Computed values

Compound; Space group; Functional; Magnetization M [μB per atom]
Rb4Ba5W7O28; P2; r²SCAN; 0.00